Calculated properties

* the gas-phase dissociation TaCl3(OtBu) → TaCl2(OtBu) + Cl: B2GP-PLYP-D3(BJ)//ωB97X-D3(BJ) (remark: not checked against measurements) energy required to break the bond at T = 0 K 4.34 eV
* gas-phase dissociation ScMe → Sc + CH3: PBE0-D3(BJ)//ωB97X-D3(BJ) (remark: not checked against measurements) energy required to break the bond at T = 0 K 2.35 eV
* the gas-phase dissociation Se(NEtMe)(OH) → Se(NEtMe) + OH: B2GP-PLYP-D3(BJ)//ωB97X-D3(BJ) (remark: not checked against measurements) energy required to break the bond at T = 0 K 2.51 eV
* dissociation of PbF$_{4}$ into PbF$_{3}$ and F in the gas phase: ωB97M-V//ωB97X-D3(BJ) (remark: not checked against measurements) energy required to break the bond at T = 0 K 3.05 eV
* gas-phase dissociation Ta(NtBu)Cl3 → Ta(NtBu)Cl2 + Cl: r²SCAN-D4//ωB97X-D3(BJ) (remark: not checked against measurements) energy required to break the bond at T = 0 K 4.97 eV
* the gas-phase dissociation CrOF → CrO + F: CCSD(T)//ωB97X-D3(BJ) (remark: not checked against measurements; some of this molecule's thresholds have a large triples correction) energy required to break the bond at T = 0 K 5.83 eV
* the gas-phase dissociation SiH2(nPr) → SiH(nPr) + H: PBE0-D3(BJ)//ωB97X-D3(BJ) (remark: not checked against measurements) energy required to break the bond at T = 0 K 2.94 eV
* the gas-phase dissociation SnCl4(OMe2) → SnCl4 + Me2O: B2GP-PLYP-D3(BJ)//ωB97X-D3(BJ) (remark: not checked against measurements) energy required to break the bond at T = 0 K 0.41 eV
* the gas-phase dissociation HfCl2(NH2) → HfCl(NH2) + Cl: B2GP-PLYP-D3(BJ)//ωB97X-D3(BJ) (remark: not checked against measurements; the spin-orbit correction may lower a closed shell slightly too much) energy required to break the bond at T = 0 K 5.22 eV
* dissociation of SiFClI$_{2}$ into SiFClI and I in the gas phase: ωB97M-V//ωB97X-D3(BJ) (remark: not checked against measurements) energy required to break the bond at T = 0 K 3.07 eV
* gas-phase dissociation BMe2(AsH3) → BMe(AsH3) + CH3: ωB97M-V//ωB97X-D3(BJ) (remark: not checked against measurements; a ground state's spin is unsure; the neutral has a lower form) energy required to break the bond at T = 0 K 3.53 eV
* the gas-phase dissociation MoO(OH)2 → Mo(OH)2 + O: ωB97M-V//ωB97X-D3(BJ) (remark: not checked against measurements; a ground state's spin is unsure) energy required to break the bond at T = 0 K 6.63 eV
* dissociation of SiHI$_{2}$ into SiI$_{2}$ and H in the gas phase: ωB97M-V//ωB97X-D3(BJ) (remark: not checked against measurements) energy required to break the bond at T = 0 K 2.00 eV
* the gas-phase dissociation GeClBr2 → GeBr2 + Cl: CCSD(T)//ωB97X-D3(BJ) (remark: not checked against measurements) energy required to break the bond at T = 0 K 1.98 eV
* reaction SiH$_{3}$(NCO)(g) → SiH$_{3}$(g) + NCO(g): PBE0-D3(BJ)//ωB97X-D3(BJ) (remark: not checked against measurements) energy required to break the bond at T = 0 K 4.85 eV
* reaction SeO$_{2}$(OH)(g) → SeO$_{2}$(g) + OH(g): CCSD(T)//ωB97X-D3(BJ) (remark: not checked against measurements) energy required to break the bond at T = 0 K 0.93 eV
* gas-phase dissociation GaBr3(py) → GaBr2(py) + Br, py: pyridine: PBE0-D3(BJ)//ωB97X-D3(BJ) (remark: not checked against measurements) energy required to break the bond at T = 0 K 3.80 eV
* gas-phase dissociation SnMe3Ph → SnMe2Ph + CH3: r²SCAN-D4//ωB97X-D3(BJ) (remark: not checked against measurements) energy required to break the bond at T = 0 K 2.65 eV
* gas-phase dissociation Hf(OMe)3(SMe) → Hf(OMe)2(SMe) + OCH3: r²SCAN-D4//ωB97X-D3(BJ) (remark: not checked against measurements) energy required to break the bond at T = 0 K 4.97 eV
* gas-phase dissociation Ta(OEt)3 → Ta(OEt)2 + OEt: PBE0-D3(BJ)//ωB97X-D3(BJ) (remark: not checked against measurements; a ground state's spin is unsure; a structure keeps a stray imaginary mode) energy required to break the bond at T = 0 K 4.72 eV
* reaction Co(O$_{2}$CH)$_{2}$(g) → Co(O$_{2}$CH)(g) + O$_{2}$CH(g): B2GP-PLYP-D3(BJ)//ωB97X-D3(BJ) (remark: not checked against measurements; spin-contaminated; an electronic state is unsure) energy required to break the bond at T = 0 K 5.37 eV
* gas-phase dissociation SeMe(SH) → SeMe + SH: r²SCAN-D4//ωB97X-D3(BJ) (remark: not checked against measurements) energy required to break the bond at T = 0 K 2.38 eV
* gas-phase dissociation TeMe(SH) → Te(SH) + CH3: r²SCAN-D4//ωB97X-D3(BJ) (remark: not checked against measurements) energy required to break the bond at T = 0 K 1.95 eV
* dissociation of TaCl$_{3}$Br$_{2}$ into TaCl$_{3}$Br and Br in the gas phase: ωB97M-V//ωB97X-D3(BJ) (remark: not checked against measurements) energy required to break the bond at T = 0 K 2.72 eV